Crystal, Symmetry, Theory, Result
rhombohedral NiGdO₃, R-3c, r²SCAN+U, resistivity times mean free path along worst axis 35.6 ×10⁻¹⁶ Ω m²; spin polarisation of current 100 %
tetragonal NiTa₄P, P4/mcc, r2SCAN, resistivity times mean free path along worst axis 22.6 ×10⁻¹⁶ Ω m²
Sc8P3Se4, C2/m, r2SCAN, resistivity times mean free path along worst axis 28.7 ×10⁻¹⁶ Ω m²
HfZr6Rh2, C2/m, r2SCAN, resistivity times mean free path along worst axis 22.3 ×10⁻¹⁶ Ω m²
rhombohedral Zn₇Mg₆, R-3m, r2SCAN, resistivity times mean free path along worst axis 14.3 ×10⁻¹⁶ Ω m²
tetragonal AuPdNiSc, I-4m2, r2SCAN, resistivity times mean free path along worst axis 21.9 ×10⁻¹⁶ Ω m²
monoclinic Mo₂Ti₄C₃Sb₃, C2/c, r2SCAN, resistivity times mean free path along worst axis 24.3 ×10⁻¹⁶ Ω m²
tetragonal Cu₃NiZr₈, P4/mmm, r2SCAN, resistivity times mean free path along worst axis 30.7 ×10⁻¹⁶ Ω m²